1. Cd3FeSe4 [P-42m]: PBEsol V/N 26.3 Å³/atom